Calculated properties

Q: What does DFT (r2SCAN) give for In5BAs6 (Pm) (+1% biaxial strain in the (001) plane)?
A: The a is 7.319 Å, the b lattice parameter is 4.212 Å, the unit-cell parameter c is 10.18 Å, the volumetric mass density is 5.477 g/cm³, the mean distance to the closest neighbouring atom is 2.463 Å and the minimum first-shell distance around In is 2.584 Å.

Task: estimate the hybrid DFT (HSE06) result for ZnCoTi₂ (P4/mmm, no. 123) (remark: doubtful: the reference from which the result counts may be unsound).
Answer: formation energy -0.06 eV atom⁻¹

Task: estimate the mBEEF result for FeMo₂B₂ (P4/mbm, no. 127) (+1.6% (110) biaxial strain).
Answer: calculated electronic band gap 0.00 eV

Q: What does HSE06@PBE give for an isolated sheet of BiSbS₃?
A: The calculated direct band gap is 1.777 eV.

Task: estimate the DFT-PBEsol result for HgGeSe (Pmn2₁, no. 31) (+3.6% (001) biaxial strain).
Answer: a 3.879 Å, b lattice parameter 7.365 Å, volumetric mass density 7.375 g/cm³, mean distance to the closest neighbouring atom 2.765 Å and longest Ge–neighbour distance in the first coordination sphere 3.088 Å

Task: estimate the DFT-PBEsol result for Ni₇CoB₄ (Amm2, no. 38) (ε = +2% along [001], all other strain components zero).
Answer: mean distance to the closest neighbouring atom 2.094 Å, minimum first-shell distance around Ni 2.110 Å and longest Ni–neighbour distance in the first coordination sphere 2.702 Å

Task: estimate the r2SCAN-L result for rocksalt VN (P = 12 GPa).
Answer: density of electronic states g(E) within roughly 0.2 eV on either side of the Fermi level 0.818 states/eV per atom and average Fermi velocity 4.349 10⁵ m/s

Q: What does vdW-DF-C09 give for rocksalt InAs (P = 1 GPa)?
A: The density of electronic states g(E) within roughly 0.2 eV on either side of the Fermi level is 0.585 states/eV per atom, the average Fermi velocity is 8.210 10⁵ m/s, the Voigt–Reuss–Hill shear modulus is 29.53 GPa, the Young's modulus (Voigt–Reuss–Hill average) is 77.95 GPa, the elastic constant C11 is 153.7 GPa and the elastic constant C12 is 31.43 GPa.
Experimentally, InAs (F-43m) at ambient pressure has a shear modulus of 28 GPa and a Young's modulus of 74 GPa.

Task: estimate the PET-OMat-S (machine-learned potential) result for cubic VCaO₃ (Pm3̄m, no. 221).
Answer: volume per atom 11.4 Å³/atom

Task: estimate the DFT (r2SCAN) result for Sn₂TiIn₃O₆ (C2/m, no. 12) (ordered C2/m structure with 67% unlike-atom pairs).
Answer: magnetic moment 0.08 μB per atom

Task: estimate the DFT (r2SCAN) result for VZrSb (I4/mmm, no. 139).
Answer: elastic constant C33 228.9 GPa, elastic constant C44 44.50 GPa, Hill-averaged Poisson ratio 0.330, polycrystalline longitudinal sound velocity 5.177 km/s, shear sound speed (polycrystalline) 2.609 km/s and Debye temperature from elastic constants 323.6 K

Q: What does DFT-PBEsol give for Co2AuSn4 (R-3m) (at 5 GPa)?
A: The volume per atom is 18.3 Å³/atom.